{"compound": "[PtCl(OH)3]²⁻ in aqueous solution", "system": "square planar, singlet", "method": "B3LYP-D4/C-PCM with 12 explicit outer waters", "Pt–Cl bond length (avg.) [Å]": 2.355, "average Pt–O distance to the hydroxo ligands [Å]": 2.045, "H-bond count with outer waters (solute as donor)": 0.00, "number of hydrogen bonds donated to the solute by outer-shell water molecules": 7}